Calculations on In3W2O4 (P21/m) with r²SCAN+rVV10 yield a mass density of 9.28 g/cm³, a formation energy with respect to competing phases of 123 meV/atom, a cohesive energy per atom of 5.32 eV atom⁻¹ and a DOS at the Fermi level of 0.20 per eV per atom.
With the study of doping limits (r²SCAN+rVV10, against HSE06's band edges), we obtain for ordered Ge₀.₃₇₅Si₀.₆₂₅ (P3̄m1, #164) a p-type pinning energy relative to the VBM of -1.79 eV and an n-type doping limit below the conduction band minimum of -0.62 eV.
Calculations on W(N3)6 (P-3) with G0W0 with spin-orbit coupling yield a computed energy gap of 3.5 eV.
Calculations on Ti₅S₂ (I4/mmm, #139) with r²SCAN+rVV10 yield a heat of formation of -0.9 eV atom⁻¹.
Calculations on Cu₃Ge (Cmcm, #63) with r2SCAN yield a mass density of 8.83 g/cm³, a formation energy with respect to competing phases of 17 meV/atom, a cohesive energy per atom of 3.87 eV atom⁻¹ and a DOS at the Fermi level of 0.26 per eV per atom.
With r2SCAN, we obtain for MnTi₃O₆ (R3, #146) a magnetic moment per atom of 0.3 Bohr magnetons per atom.
Calculations on Li₂Co₂Ga₃ (I4/mmm, #139) with r²SCAN+rVV10 yield a heat of formation of -0.2 eV atom⁻¹.
Calculations on CsAsSe2 (P21/c) with r2SCAN yield a heat of formation of -0.7 eV atom⁻¹.